When a substitutional rhodium impurity at the silicon site in 4H-carborundum [P63mc, no. 186] (4H polytype, charge -2, spin 3/2, on the hexagonal site of Si, about C3v symmetry, nucleus: Rh with 4 C at 2.07 to 2.09 Å, part of the defect and with the most spin) is calculated with r²SCAN on HSE06 geometries (remark: transition-metal guests' couplings missed their lab check; the orbital term is left out, and may be large), the isotropic ¹⁰³Rh hyperfine coupling a is 23.9 MHz and the axial ¹⁰³Rh hyperfine coupling b (A∥ = a + 2b) is 0.42 MHz.